PET-MAD-S 1.6 (machine-learned potential) predicts that Ti2WAl (space group P4/mmm) (remark: without LO-TO splitting) has a highest zone-center phonon of 319 cm⁻¹.
PBEsol predicts that Sc2Ir3Zn (space group P-3m1, no. 164) (remark: without LO-TO splitting) has a highest zone-center phonon of 292 cm⁻¹.
PET-MAD-S 1.6+D3(BJ) (machine-learned potential) gives LiCaGaF6 (space group P312, no. 149) (remark: without LO-TO splitting) a highest zone-center phonon of 553 cm⁻¹.
PBEsol gives ordered Hg0.4Zn0.6S0.8Se0.2 (space group Cm, no. 8) (remark: without LO-TO splitting) a highest zone-center phonon of 324 cm⁻¹.
PBEsol predicts that Cs2SbOF5 (space group I4mm, no. 107) (remark: without LO-TO splitting) has a highest zone-center phonon of 769 cm⁻¹.
PBEsol gives Sr2In3 (space group Fdd2, no. 43) (remark: without LO-TO splitting) a highest zone-center phonon of 149 cm⁻¹.
PBEsol predicts that Ba2SrPd (space group Immm) (remark: without LO-TO splitting) has a highest zone-center phonon of 133 cm⁻¹.
EAM (force field) predicts that TaAu5 (space group C2/m, no. 12) (remark: doubtful: it relaxed to a cell whose proportions differ from the given one's by over 8%; without LO-TO splitting) has a highest zone-center phonon of 126 cm⁻¹.
PET-OMat-S (machine-learned potential) predicts that Ni4Al (space group I4/m, no. 87) (remark: without LO-TO splitting) has a highest zone-center phonon of 328 cm⁻¹.
PBEsol predicts that Y4AuAl3 (space group P4/mmm, no. 123) (remark: without LO-TO splitting) has a highest zone-center phonon of 236 cm⁻¹.
PET-OMat-S (machine-learned potential) gives RbKSe5 (space group Cm) (remark: without LO-TO splitting) a highest zone-center phonon of 241 cm⁻¹.
MACE-MPA-0 (machine-learned potential) predicts that ScRhPtIn (space group I-4m2, no. 119) (remark: without LO-TO splitting) has a highest zone-center phonon of 223 cm⁻¹.
PBEsol predicts that ordered Mg0.25Cd0.75S0.25Te0.75 (space group R3m, no. 160) (remark: without LO-TO splitting) has a highest zone-center phonon of 281 cm⁻¹.
EAM (force field) gives Fe3Pt2Pd (space group P4/mmm) (remark: without LO-TO splitting) a highest zone-center phonon of 238 cm⁻¹.
SevenNet-0 (machine-learned potential) gives WPd4Au (space group Pmmm, no. 47) (remark: without LO-TO splitting) a highest zone-center phonon of 190 cm⁻¹.
MACE-MPA-0 (machine-learned potential) predicts that NiAu2 (space group I4/mmm, no. 139) (remark: without LO-TO splitting) has a highest zone-center phonon of 182 cm⁻¹.
PBEsol gives Ti2CoIn (space group C2/m) (remark: without LO-TO splitting) a highest zone-center phonon of 300 cm⁻¹.
MEAM (force field) predicts that Mn2Fe5 (space group P-1, no. 2) (remark: without LO-TO splitting) has a highest zone-center phonon of 278 cm⁻¹.
SevenNet-l3i5 (machine-learned potential) gives FeCo6Ni2 (space group Immm, no. 71) (remark: without LO-TO splitting) a highest zone-center phonon of 286 cm⁻¹.
PBEsol predicts that Zr2TiGa2 (space group P4/mbm, no. 127) (remark: without LO-TO splitting) has a highest zone-center phonon of 271 cm⁻¹.
PBEsol predicts that Y3IrAg2 (space group P-3m1, no. 164) (remark: without LO-TO splitting) has a highest zone-center phonon of 173 cm⁻¹.
PBEsol predicts that BaZrIr (space group P4/nmm) (remark: without LO-TO splitting) has a highest zone-center phonon of 211 cm⁻¹.
EAM (force field) predicts that Ta2Mo5 (space group R-3m) (remark: without LO-TO splitting) has a highest zone-center phonon of 242 cm⁻¹.
PBEsol predicts that SnSi4C2Ge3 (space group Imm2) (remark: without LO-TO splitting) has a highest zone-center phonon of 707 cm⁻¹.